Relaxed structures from a DFT study of Cu on Zn's site at the threading edge (a-type) dislocation in ZnO (P63mc)

They can include metastable forms and reference structures, such as a clean host or a free molecule. Learned potentials proposed many of the starting structures, and made any amorphous part.

The defect in the dipole's cell (CuO340Zn339, charge -1), relaxed in r2SCAN:
680
Lattice="27.3351 0 0 1.646 28.0585 -0.0001 0 0 10.4225" pbc="T T T"
Zn 6.2 9.223 0.006
Zn 9.115 9.189 0.011
Zn 7.67 12.107 0.008
Zn 6.098 14.917 0.004
Zn 9.227 14.913 0.005
Zn 4.512 17.715 0
Zn 10.798 17.713 0.003
Zn 7.657 17.765 0.005
Zn 6.039 20.55 -0.001
Zn 9.262 20.553 0.001
Cu 21.263 19.613 0.44
O 6.193 9.263 1.947
O 21.321 14.107 1.944
O 24.367 14.226 1.942
O 18.287 14.265 1.947
O 27.359 14.512 1.95
O 19.841 17.047 1.922
O 22.814 16.987 1.909
O 25.766 17.323 1.932
O 16.882 17.362 1.94
O 24.073 20.139 1.894
O 18.586 20.189 1.918
O 27.068 20.349 1.938
O 15.564 20.37 1.947
O 21.253 22.779 1.943
O 19.632 0.181 1.981
O 23.015 0.202 1.978
O 16.249 0.264 1.981
O 26.445 0.325 1.981
O 12.824 0.447 1.986
O 2.566 0.507 1.986
O 9.397 0.634 1.993
O 6 0.655 1.993
O 17.955 2.926 1.982
O 21.324 2.893 1.981
O 24.707 2.941 1.981
O 14.569 3.042 1.984
O 0.797 3.074 1.984
O 11.14 3.248 1.992
O 4.252 3.282 1.992
O 7.697 3.457 2.007
O 19.663 5.638 1.979
O 22.994 5.638 1.979
O 16.329 5.715 1.98
O 26.346 5.717 1.978
O 2.406 5.884 1.98
O 12.964 5.869 1.983
O 5.868 6.19 1.997
O 9.523 6.154 1.997
O 21.327 8.434 1.971
O 18.145 8.492 1.971
O 24.513 8.484 1.97
O 15.013 8.645 1.97
O 27.655 8.638 1.967
O 3.36 8.872 1.961
O 11.973 8.858 1.965
O 9.133 9.236 1.953
O 19.773 11.298 1.962
O 22.877 11.288 1.96
O 25.951 11.439 1.959
O 16.708 11.461 1.963
O 1.626 11.691 1.959
O 13.697 11.692 1.962
O 4.574 11.995 1.954
O 10.75 11.979 1.957
O 7.67 12.122 1.962
O 15.292 14.53 1.955
O 3.016 14.772 1.957
O 12.301 14.768 1.961
O 6.098 14.922 1.965
O 9.231 14.919 1.967
O 1.437 17.568 1.953
O 13.872 17.576 1.958
O 4.519 17.715 1.964
O 10.796 17.716 1.967
O 7.659 17.764 1.969
O 2.855 20.474 1.957
O 6.048 20.544 1.967
O 9.258 20.548 1.969
O 12.444 20.486 1.962
O 17.777 22.927 1.97
O 24.766 22.866 1.969
O 14.35 23.136 1.97
O 28.232 23.085 1.965
O 4.29 23.223 1.973
O 10.989 23.25 1.976
O 7.645 23.278 1.977
O 19.583 25.546 1.974
O 22.968 25.516 1.973
O 26.401 25.637 1.975
O 16.154 25.718 1.977
O 2.523 25.821 1.977
O 12.729 25.906 1.982
O 5.947 25.959 1.983
O 9.338 25.988 1.985
O 21.383 20.141 2.256
Zn 22.789 18.806 2.536
Zn 22.957 21.733 2.519
Zn 19.53 21.863 2.521
Zn 26.527 22.155 2.545
Zn 16.238 2.141 2.599
Zn 19.632 2.054 2.599
Zn 23.025 2.076 2.599
Zn 26.447 2.203 2.6
Zn 12.812 2.33 2.602
Zn 2.567 2.39 2.603
Zn 6.009 2.548 2.606
Zn 9.376 2.527 2.606
Zn 17.98 4.796 2.604
Zn 21.328 4.762 2.604
Zn 24.686 4.812 2.603
Zn 0.741 4.946 2.602
Zn 14.616 4.914 2.603
Zn 11.194 5.122 2.608
Zn 4.189 5.155 2.608
Zn 7.692 5.362 2.612
Zn 19.72 7.503 2.609
Zn 22.934 7.503 2.608
Zn 16.534 7.572 2.609
Zn 26.13 7.574 2.607
Zn 1.923 7.704 2.605
Zn 13.417 7.696 2.607
Zn 4.935 7.898 2.605
Zn 10.4 7.876 2.608
Zn 18.189 10.349 2.607
Zn 21.323 10.293 2.606
Zn 24.462 10.341 2.605
Zn 15.122 10.502 2.605
Zn 27.542 10.494 2.602
Zn 3.214 10.724 2.596
Zn 12.115 10.711 2.599
Zn 6.154 11.091 2.616
Zn 9.172 11.069 2.618
Zn 19.755 13.149 2.597
Zn 22.883 13.139 2.595
Zn 16.701 13.318 2.594
Zn 25.957 13.294 2.591
Zn 1.612 13.55 2.592
Zn 13.711 13.553 2.595
Zn 4.602 13.838 2.607
Zn 10.719 13.823 2.609
Zn 7.663 13.96 2.617
Zn 21.311 15.947 2.572
Zn 18.257 16.117 2.575
Zn 24.4 16.073 2.571
Zn 15.304 16.393 2.588
Zn 27.351 16.373 2.583
Zn 3.022 16.625 2.6
Zn 12.291 16.621 2.602
Zn 6.101 16.773 2.61
Zn 9.214 16.769 2.611
Zn 19.899 18.881 2.555
Zn 17.022 19.224 2.567
Zn 25.628 19.185 2.556
Zn 1.321 19.428 2.586
Zn 13.978 19.435 2.591
Zn 4.464 19.575 2.597
Zn 7.653 19.624 2.603
Zn 10.839 19.575 2.601
Zn 16.032 22.192 2.558
Zn 2.615 22.328 2.577
Zn 12.651 22.342 2.585
Zn 5.977 22.409 2.593
Zn 9.312 22.413 2.595
Zn 21.272 24.628 2.565
Zn 24.702 24.725 2.569
Zn 17.837 24.792 2.573
Zn 14.403 25.005 2.588
Zn 28.165 24.95 2.583
Zn 4.263 25.094 2.593
Zn 7.648 25.15 2.6
Zn 11.017 25.12 2.598
Zn 19.57 27.421 2.59
Zn 22.973 27.389 2.589
Zn 26.4 27.512 2.592
Zn 16.145 27.598 2.593
Zn 2.522 27.699 2.596
Zn 5.959 27.84 2.601
Zn 12.718 27.788 2.599
Zn 9.34 27.868 2.605
Zn 7.655 8.389 2.793
O 21.312 15.92 4.526
O 24.421 16.042 4.529
O 18.23 16.079 4.536
O 22.837 18.749 4.488
O 19.829 18.803 4.502
O 17.008 19.21 4.541
O 25.638 19.177 4.528
O 19.632 2.072 4.588
O 23.025 2.097 4.587
O 16.237 2.159 4.59
O 26.448 2.23 4.587
O 2.568 2.414 4.593
O 12.809 2.351 4.594
O 9.379 2.532 4.601
O 6.006 2.553 4.601
O 17.981 4.809 4.586
O 21.328 4.777 4.585
O 24.684 4.83 4.584
O 14.617 4.928 4.588
O 0.74 4.966 4.585
O 11.19 5.137 4.597
O 4.195 5.173 4.596
O 7.696 5.324 4.614
O 19.72 7.506 4.577
O 22.932 7.508 4.576
O 16.536 7.573 4.575
O 26.127 7.577 4.572
O 1.918 7.705 4.567
O 13.42 7.694 4.571
O 4.918 7.896 4.561
O 10.409 7.874 4.566
O 7.647 8.064 4.625
O 18.185 10.341 4.571
O 21.322 10.287 4.57
O 24.466 10.334 4.569
O 15.112 10.489 4.57
O 27.551 10.483 4.567
O 3.223 10.722 4.563
O 12.105 10.706 4.567
O 6.175 11.039 4.563
O 9.148 11.011 4.567
O 19.748 13.133 4.558
O 22.888 13.124 4.556
O 16.682 13.296 4.56
O 25.974 13.275 4.556
O 1.629 13.538 4.561
O 13.694 13.539 4.566
O 4.62 13.814 4.566
O 10.699 13.797 4.569
O 7.662 13.933 4.572
O 15.29 16.377 4.559
O 27.362 16.359 4.552
O 3.034 16.609 4.566
O 12.277 16.604 4.57
O 6.106 16.759 4.574
O 9.208 16.755 4.575
O 1.331 19.414 4.561
O 13.968 19.422 4.567
O 4.468 19.567 4.572
O 7.653 19.619 4.577
O 10.834 19.567 4.575
O 19.444 21.918 4.568
O 23.094 21.851 4.574
O 16 22.198 4.567
O 26.57 22.168 4.56
O 2.63 22.337 4.573
O 12.639 22.347 4.578
O 5.981 22.417 4.581
O 9.31 22.419 4.582
O 21.271 24.607 4.584
O 17.826 24.825 4.575
O 24.716 24.772 4.573
O 14.397 25.026 4.582
O 28.174 24.98 4.577
O 4.266 25.115 4.583
O 11.014 25.137 4.587
O 7.649 25.166 4.587
O 19.57 27.433 4.588
O 22.971 27.405 4.587
O 26.405 27.545 4.584
O 16.14 27.623 4.587
O 2.525 27.728 4.587
O 12.716 27.806 4.592
O 5.958 27.859 4.592
O 9.338 27.883 4.595
Zn 19.632 0.184 5.202
Zn 23.01 0.207 5.2
Zn 16.254 0.268 5.2
Zn 26.442 0.344 5.201
Zn 2.564 0.528 5.204
Zn 12.827 0.461 5.202
Zn 9.399 0.64 5.207
Zn 5.998 0.664 5.207
Zn 17.956 2.934 5.205
Zn 21.323 2.901 5.205
Zn 24.705 2.953 5.202
Zn 0.796 3.093 5.201
Zn 14.57 3.052 5.202
Zn 4.255 3.303 5.201
Zn 11.138 3.263 5.202
Zn 7.697 3.438 5.206
Zn 19.662 5.641 5.204
Zn 22.995 5.643 5.203
Zn 16.325 5.716 5.199
Zn 26.351 5.721 5.195
Zn 2.424 5.89 5.18
Zn 12.949 5.871 5.185
Zn 5.918 6.234 5.159
Zn 9.482 6.182 5.165
Zn 21.326 8.432 5.209
Zn 18.146 8.486 5.209
Zn 24.512 8.479 5.207
Zn 15.017 8.633 5.207
Zn 27.65 8.629 5.205
Zn 3.344 8.87 5.202
Zn 11.985 8.851 5.205
Zn 6.201 9.222 5.217
Zn 9.115 9.188 5.222
Zn 19.771 11.292 5.21
Zn 22.88 11.283 5.209
Zn 25.956 11.431 5.206
Zn 16.702 11.45 5.207
Zn 1.625 11.686 5.201
Zn 13.696 11.685 5.204
Zn 4.583 11.978 5.206
Zn 10.739 11.958 5.208
Zn 7.67 12.106 5.22
Zn 21.322 14.098 5.201
Zn 18.272 14.249 5.201
Zn 24.38 14.216 5.199
Zn 15.286 14.524 5.196
Zn 27.364 14.51 5.192
Zn 3.023 14.762 5.204
Zn 12.292 14.756 5.207
Zn 6.1 14.916 5.216
Zn 9.227 14.913 5.217
Zn 22.83 16.949 5.188
Zn 19.823 16.992 5.188
Zn 25.759 17.334 5.175
Zn 16.886 17.363 5.184
Zn 1.433 17.563 5.2
Zn 13.872 17.569 5.204
Zn 4.517 17.715 5.212
Zn 10.795 17.714 5.215
Zn 7.657 17.765 5.217
Zn 21.354 19.69 5.218
Zn 24.046 20.135 5.179
Zn 18.603 20.179 5.18
Zn 27.05 20.349 5.192
Zn 15.578 20.367 5.199
Zn 2.845 20.48 5.205
Zn 12.452 20.489 5.209
Zn 6.043 20.552 5.212
Zn 9.26 20.555 5.213
Zn 21.277 22.69 5.191
Zn 17.783 22.938 5.174
Zn 24.767 22.884 5.169
Zn 14.36 23.147 5.195
Zn 28.222 23.101 5.19
Zn 4.283 23.239 5.202
Zn 7.644 23.292 5.207
Zn 10.995 23.262 5.205
Zn 19.597 25.527 5.19
Zn 22.958 25.5 5.19
Zn 16.162 25.728 5.195
Zn 26.394 25.651 5.193
Zn 2.518 25.842 5.2
Zn 12.734 25.919 5.203
Zn 5.945 25.975 5.205
Zn 9.339 26.001 5.207
O 22.806 17.021 7.126
O 19.845 17.064 7.129
O 25.76 17.332 7.142
O 21.357 20.025 7.053
O 18.586 20.2 7.131
O 24.067 20.161 7.125
O 19.632 0.178 7.192
O 23.014 0.199 7.191
O 16.251 0.26 7.193
O 26.446 0.326 7.191
O 12.824 0.447 7.196
O 2.566 0.507 7.197
O 9.397 0.634 7.204
O 6 0.655 7.204
O 17.956 2.926 7.193
O 21.323 2.892 7.192
O 24.706 2.941 7.192
O 14.57 3.041 7.196
O 0.797 3.075 7.195
O 11.14 3.248 7.203
O 4.252 3.282 7.203
O 7.697 3.457 7.219
O 19.663 5.639 7.191
O 22.994 5.639 7.19
O 16.33 5.716 7.192
O 26.346 5.718 7.19
O 2.406 5.885 7.191
O 12.964 5.87 7.194
O 5.867 6.19 7.208
O 9.523 6.154 7.208
O 21.327 8.438 7.182
O 18.146 8.495 7.183
O 24.512 8.487 7.181
O 15.014 8.646 7.182
O 27.654 8.64 7.179
O 3.359 8.873 7.172
O 11.973 8.858 7.176
O 9.133 9.236 7.164
O 6.193 9.263 7.159
O 19.774 11.305 7.173
O 22.876 11.296 7.172
O 25.949 11.445 7.172
O 16.709 11.465 7.175
O 1.625 11.692 7.17
O 13.697 11.693 7.174
O 4.573 11.995 7.165
O 10.751 11.979 7.169
O 7.67 12.122 7.174
O 21.322 14.124 7.153
O 24.363 14.243 7.156
O 18.288 14.277 7.161
O 15.294 14.532 7.166
O 27.357 14.515 7.162
O 3.014 14.772 7.169
O 12.302 14.768 7.172
O 6.097 14.922 7.177
O 9.231 14.919 7.178
O 16.886 17.367 7.153
O 1.433 17.568 7.165
O 13.874 17.575 7.17
O 4.518 17.715 7.176
O 10.797 17.716 7.178
O 7.659 17.764 7.181
O 27.055 20.343 7.154
O 15.573 20.365 7.163
O 2.85 20.472 7.171
O 6.046 20.543 7.18
O 9.259 20.547 7.182
O 12.447 20.484 7.176
O 21.268 22.751 7.187
O 17.765 22.94 7.161
O 24.784 22.886 7.155
O 14.349 23.135 7.179
O 28.235 23.085 7.173
O 4.29 23.222 7.183
O 10.989 23.249 7.187
O 7.645 23.278 7.188
O 19.587 25.536 7.186
O 22.967 25.508 7.184
O 26.405 25.64 7.183
O 16.153 25.72 7.186
O 2.524 25.821 7.188
O 12.729 25.906 7.193
O 5.948 25.958 7.194
O 9.338 25.988 7.196
Zn 23.044 21.811 7.713
Zn 19.482 21.898 7.727
Zn 16.239 2.139 7.811
Zn 19.632 2.051 7.811
Zn 23.024 2.074 7.811
Zn 26.447 2.204 7.811
Zn 12.812 2.33 7.813
Zn 2.567 2.39 7.814
Zn 6.009 2.548 7.817
Zn 9.376 2.527 7.817
Zn 17.98 4.796 7.815
Zn 21.328 4.762 7.815
Zn 24.685 4.812 7.814
Zn 0.741 4.947 7.814
Zn 14.617 4.914 7.815
Zn 11.194 5.122 7.819
Zn 4.189 5.155 7.819
Zn 7.692 5.362 7.823
Zn 19.721 7.504 7.82
Zn 22.933 7.505 7.819
Zn 16.535 7.573 7.82
Zn 26.129 7.575 7.818
Zn 1.922 7.705 7.816
Zn 13.418 7.696 7.819
Zn 4.934 7.898 7.817
Zn 10.4 7.877 7.819
Zn 21.323 10.297 7.817
Zn 24.46 10.345 7.816
Zn 18.192 10.353 7.818
Zn 15.124 10.504 7.816
Zn 27.54 10.497 7.814
Zn 3.213 10.725 7.808
Zn 12.116 10.712 7.81
Zn 6.154 11.091 7.827
Zn 9.172 11.069 7.829
Zn 22.879 13.149 7.806
Zn 19.759 13.158 7.807
Zn 16.705 13.323 7.807
Zn 25.951 13.302 7.804
Zn 1.609 13.552 7.804
Zn 13.713 13.554 7.807
Zn 4.601 13.838 7.819
Zn 10.719 13.823 7.82
Zn 7.663 13.96 7.829
Zn 21.313 15.966 7.795
Zn 18.27 16.131 7.798
Zn 24.383 16.094 7.792
Zn 15.309 16.394 7.8
Zn 27.343 16.377 7.796
Zn 3.019 16.626 7.812
Zn 12.293 16.621 7.814
Zn 6.1 16.773 7.822
Zn 9.215 16.77 7.823
Zn 19.938 18.916 7.771
Zn 22.735 18.862 7.784
Zn 17.036 19.224 7.802
Zn 25.611 19.185 7.797
Zn 1.314 19.427 7.801
Zn 13.982 19.435 7.805
Zn 4.461 19.575 7.81
Zn 7.653 19.624 7.815
Zn 10.841 19.575 7.813
Zn 16.028 22.192 7.771
Zn 26.534 22.157 7.761
Zn 2.616 22.329 7.79
Zn 12.651 22.342 7.797
Zn 5.977 22.409 7.805
Zn 9.312 22.413 7.807
Zn 21.273 24.62 7.797
Zn 24.71 24.737 7.789
Zn 17.833 24.797 7.791
Zn 14.403 25.005 7.8
Zn 28.167 24.95 7.795
Zn 4.263 25.094 7.805
Zn 7.648 25.149 7.811
Zn 11.017 25.12 7.809
Zn 19.572 27.414 7.803
Zn 22.971 27.384 7.803
Zn 26.402 27.515 7.804
Zn 16.144 27.599 7.805
Zn 2.522 27.699 7.807
Zn 5.959 27.84 7.812
Zn 12.718 27.788 7.81
Zn 9.34 27.867 7.816
Zn 7.654 8.39 8.004
O 21.31 15.909 9.744
O 24.398 16.054 9.748
O 19.907 18.821 9.683
O 22.719 18.784 9.696
O 23.133 21.921 9.742
O 19.412 21.968 9.749
O 19.631 2.07 9.8
O 23.024 2.095 9.798
O 16.237 2.158 9.801
O 26.449 2.232 9.799
O 2.569 2.415 9.804
O 12.809 2.352 9.805
O 9.379 2.532 9.813
O 6.006 2.553 9.812
O 17.981 4.809 9.797
O 21.328 4.776 9.796
O 24.684 4.829 9.795
O 14.617 4.928 9.799
O 0.741 4.966 9.797
O 11.19 5.138 9.808
O 4.195 5.174 9.807
O 7.696 5.324 9.826
O 19.72 7.505 9.788
O 22.932 7.507 9.787
O 16.535 7.572 9.786
O 26.127 7.577 9.783
O 1.918 7.707 9.778
O 13.421 7.695 9.782
O 4.918 7.897 9.772
O 10.409 7.875 9.777
O 7.646 8.065 9.837
O 18.184 10.34 9.782
O 21.322 10.285 9.781
O 24.466 10.333 9.779
O 15.114 10.491 9.782
O 27.549 10.485 9.778
O 3.221 10.724 9.775
O 12.106 10.707 9.779
O 6.175 11.04 9.774
O 9.148 11.012 9.778
O 19.749 13.13 9.768
O 22.887 13.12 9.766
O 16.687 13.3 9.772
O 25.968 13.28 9.768
O 1.623 13.542 9.774
O 13.698 13.542 9.777
O 4.617 13.816 9.778
O 10.701 13.799 9.781
O 7.662 13.934 9.783
O 18.249 16.089 9.755
O 15.302 16.383 9.771
O 27.344 16.367 9.765
O 3.026 16.612 9.778
O 12.283 16.606 9.782
O 6.103 16.76 9.785
O 9.21 16.756 9.786
O 17.054 19.224 9.77
O 25.576 19.191 9.759
O 1.306 19.418 9.774
O 13.985 19.424 9.78
O 4.461 19.568 9.784
O 7.652 19.619 9.789
O 10.84 19.567 9.787
O 15.997 22.206 9.777
O 26.573 22.178 9.771
O 2.63 22.336 9.784
O 12.639 22.347 9.789
O 5.981 22.416 9.792
O 9.31 22.418 9.794
O 21.271 24.599 9.799
O 17.82 24.832 9.789
O 24.724 24.782 9.788
O 14.394 25.027 9.793
O 28.178 24.981 9.789
O 4.267 25.114 9.795
O 11.013 25.136 9.798
O 7.649 25.165 9.799
O 19.571 27.429 9.799
O 22.97 27.401 9.798
O 26.407 27.549 9.795
O 16.138 27.626 9.798
O 2.527 27.729 9.798
O 12.715 27.807 9.803
O 5.959 27.859 9.803
O 9.338 27.883 9.806
Zn 19.632 0.18 10.413
Zn 23.008 0.204 10.41
Zn 16.256 0.265 10.41
Zn 26.444 0.346 10.413
Zn 2.565 0.529 10.416
Zn 12.826 0.462 10.414
Zn 9.399 0.641 10.418
Zn 5.998 0.664 10.419
Zn 17.956 2.933 10.416
Zn 21.322 2.9 10.416
Zn 24.704 2.952 10.413
Zn 0.797 3.094 10.412
Zn 14.571 3.052 10.413
Zn 4.255 3.304 10.412
Zn 11.137 3.264 10.413
Zn 7.697 3.438 10.417
Zn 19.662 5.64 10.415
Zn 22.994 5.642 10.414
Zn 16.325 5.716 10.41
Zn 26.351 5.721 10.406
Zn 2.424 5.891 10.391
Zn 12.95 5.871 10.396
Zn 5.918 6.235 10.37
Zn 9.482 6.183 10.376
Zn 21.326 8.431 10.42
Zn 18.146 8.486 10.42
Zn 24.512 8.479 10.418
Zn 15.018 8.635 10.418
Zn 27.649 8.63 10.415
Zn 3.344 8.871 10.413
Zn 11.985 8.852 10.416
Zn 19.771 11.291 10.421
Zn 22.88 11.282 10.42
Zn 25.953 11.436 10.415
Zn 16.704 11.454 10.417
Zn 1.623 11.688 10.411
Zn 13.697 11.687 10.414
Zn 4.582 11.979 10.417
Zn 10.739 11.959 10.42
Zn 21.322 14.095 10.413
Zn 24.37 14.227 10.405
Zn 18.281 14.257 10.407
Zn 15.291 14.529 10.406
Zn 27.357 14.516 10.402
Zn 3.019 14.764 10.415
Zn 12.294 14.757 10.418
Zn 19.847 17.036 10.383
Zn 22.804 17.003 10.373
Zn 25.736 17.347 10.385
Zn 16.902 17.374 10.392
Zn 1.422 17.566 10.41
Zn 13.88 17.571 10.415
Zn 23.909 20.148 10.365
Zn 18.705 20.185 10.374
Zn 27.008 20.347 10.399
Zn 15.606 20.368 10.405
Zn 2.829 20.477 10.413
Zn 12.463 20.487 10.418
Zn 21.282 22.629 10.366
Zn 17.777 22.944 10.403
Zn 24.775 22.892 10.406
Zn 14.358 23.147 10.408
Zn 28.224 23.1 10.404
Zn 4.283 23.237 10.414
Zn 7.644 23.291 10.419
Zn 10.994 23.261 10.417
Zn 19.602 25.516 10.4
Zn 22.955 25.489 10.399
Zn 16.158 25.732 10.408
Zn 26.4 25.656 10.407
Zn 2.52 25.842 10.412
Zn 12.733 25.919 10.414
Zn 5.945 25.974 10.417
Zn 9.339 26.001 10.418
